Computed values

| formula | space group | method | result |
|---|---|---|---|
| NaTcF5 | C2/c | HSE06 hybrid DFT | calculated bandgap 3.50 eV |
| Pt2CuAl | P4/mmm | r2SCAN meta-GGA | mean atomic volume 13.8 Å3/atom |
| La8RuSn2 | C2/m | r2SCAN meta-GGA | enthalpy of formation -0.46 eV/atom |
| CaZrPd6 | P4/mmm | r2SCAN meta-GGA | 4d-projected electron count per Zr site in the occupied bands 2.7; occupied Zr 4d band center relative to the Fermi level -3.07 eV; 4d-projected electron count per Pd site in the occupied bands 9.4; occupied Pd 4d band center relative to the Fermi level -2.60 eV |
| CaLa3Ni8 | R3m | r2SCAN meta-GGA | average interband ε₂ between 800 and 2500 nm 49 |
| Pd2Cu3Ga8 | Cmmm | r2SCAN meta-GGA | imaginary part of the dielectric constant due to interband transitions at 0.5 eV 93; imaginary part of the dielectric constant due to interband transitions at 0.75 eV 59; imaginary part of the dielectric constant due to interband transitions at 1 eV 36; imaginary part of the dielectric constant due to interband transitions at 1.25 eV 25; imaginary part of the dielectric constant due to interband transitions at 1.5 eV 21; imaginary part of the dielectric constant due to interband transitions at 2 eV 23 |
| YVO3 | C2/c | r2SCAN+U | m_e* (13° from [100]) 11 m_0; effective mass of electrons at an angle of 13° to the normal of the ab plane 18 m_0; electron m* (∥ b) 20 m_0 |
| AgCu2SbSe4 | I-42m | r2SCAN meta-GGA | zz component of the Ag electric-field-gradient tensor in its principal axis system 2.21 ×10²¹ V/m²; EFG asymmetry parameter η at the Ag site 0.00; zz component of the Cu electric-field-gradient tensor in its principal axis system -0.81 ×10²¹ V/m²; EFG asymmetry parameter η at the Cu site 0.00; modulus of the copper nuclear quadrupole coupling e²Qq/h 4.30 MHz; highest-frequency Cu NQR line 2.15 MHz |
| Sr2Cu4Al5 | Fmmm | r2SCAN meta-GGA | free-carrier plasma frequency 4.44 eV; root mean square (RMS) electron velocity on the Fermi surface 6.33 ×10⁵ m/s; ρλ 17.0 ×10⁻¹⁶ Ω m²; ħω_p,min 4.33 eV; plasma frequency along the direction where it is highest 4.53 eV; resistivity scaling figure of merit ρλ for the best axis 16.3 ×10⁻¹⁶ Ω m² |
| C2H2BF3IN | P2_1/c | r2SCAN+rVV10 | 2p-projected electron count per C site in the occupied bands 2.6; centre of gravity of the occupied C 2p states with respect to the top of the valence band -6.03 eV; 1s-projected electron count per H site in the occupied bands 0.6; centre of gravity of the occupied H 1s states with respect to the top of the valence band -6.46 eV; 2p-projected electron count per B site in the occupied bands 0.9; centre of gravity of the occupied B 2p states with respect to the top of the valence band -7.85 eV |
| LaMgPdSn2 | I-4m2 | r2SCAN meta-GGA | spectral reflectance R(λ) at 450 nm 50 %; spectral reflectance R(λ) at 550 nm 49 %; spectral reflectance R(λ) at 633 nm 50 %; spectral reflectance R(λ) at 650 nm 50 % |
| Sr2CuWO6 | C2/m | r2SCAN meta-GGA | effective mass of holes at 3° to the bc-plane normal 0.97 m_0; hole effective mass along the b axis 6.2 m_0; effective mass of holes at 3° to the c-axis 6.5 m_0 |
| Os2Si3 | Pbcn | r2SCAN meta-GGA | average Bader volume of Os 19.2 Å^3; average Bader volume of Si 10.6 Å^3 |
| ZnInSb2 | I-42d | r2SCAN+rVV10 | real part of the dielectric function at 633 nm 3.7; ε″(633 nm) 2.4 |
| Ti3V2Mo3 | Immm | r2SCAN meta-GGA | bulk resistivity times mean free path along the axis where the product is largest 9.99 ×10⁻¹⁶ Ω m² |
| ErPd2Si2 | I4/mmm | r2SCAN meta-GGA | average Bader volume of Er 15.5 Å^3; average Bader volume of Pd 18.6 Å^3; average Bader volume of Si 15.4 Å^3 |